Computed values

* ZnHgSe₂ (Cm), +1% strain applied along the [001] axis: hybrid DFT (HSE06) computed smallest direct gap 0.897 eV
* BiAsSe₃ (R3m), at 3 GPa: MGGAC computed smallest direct gap 0.577 eV